Simulation summary

Gd2Ge2O7 (gadolinium pyrogermanate) in C2/m, monoclinic, (110) face, film thickness 16.6 Å | r2SCAN | magnetic moment per atom: 1.3 μ_B/atom
MoCrMnAl in F-43m | LDA | magnetic moment per atom: 0.5 μ_B/atom
AlCoGe in P4/nmm, tetragonal | HSE06 | magnetic moment per atom: 0.2 μ_B/atom
Co2Ge3O8 in C2/m, monoclinic, (100) face, film thickness 9.5 Å | r2SCAN+rVV10 | magnetic moment per atom: 0.5 μ_B/atom